Simulation summary

Sc2TiGaN (P4/mmm) by r²SCAN (remark: metallic, and in good metals electrons carry most of the heat) => K/G 1.43, longitudinal acoustic velocity 7.29 km/s, transverse acoustic velocity 4.39 km/s, average sound velocity 4.85 km/s, Debye temperature 576 K, κ_L,min 1.4 W m⁻¹ K⁻¹
C13H12AgN3S2 (P-1) by r²SCAN+rVV10 => K/G 2.92, longitudinal acoustic velocity 3.20 km/s, transverse acoustic velocity 1.55 km/s, average sound velocity 1.75 km/s, Debye temperature 236 K, κ_L,min 0.73 W m⁻¹ K⁻¹